DFT results

According to PBEsol on HSE06 geometries, the Va_N–C_N center in β-Si₃N₄ (space group P6₃/m) (charge -1, spin 1/2, on the N site with 3 Si at a mean 1.73 Å and the N site with 3 Si at a mean 1.74 Å, about Cs symmetry, nucleus: N with 3 Si at 1.73 to 1.74 Å, 4.16 Å from the atom with the most spin, mean of 2 alike) has a ¹⁴N Fermi contact hyperfine constant of 2.64 MHz, a ¹⁴N anisotropic hyperfine constant b (A∥ = a + 2b) of 0.21 MHz, a CQ(¹⁴N) of -2.19 MHz and a local spin population from Voronoi analysis of 0.005 electrons.